Computed values

According to r²SCAN on r²SCAN+rVV10 geometries, a surface Ga atom (bonded to 3 As, and to O of the adsorbate; 0.5 Å below the adsorbate-free surface's top heavy atom; one of 2 alike) beside intact adsorbed Si(OEt)4 on clean (110)-oriented GaAs surface (coverage = 0.74/nm2) has a Ga Bader charge (ground state) of 0.83 e and a Bader atomic charge q(Ga) in the core-hole final state, hole charge counted of 0.79 e.

At the r²SCAN level, Pd on Ga's site in CuAu-I ordered InGaAs2 [P-4m2] (In and Ga in alternate (001) planes (the real alloy is mostly random), charge -1, atom: Ga with 4 As at 2.42 to 2.49 Å, 4.3 Å from the defect) shows a net Bader charge on Ga in the ground state of 0.66 e and a Δq_Bader(Ga) relative to the pristine bulk of -0.02 e.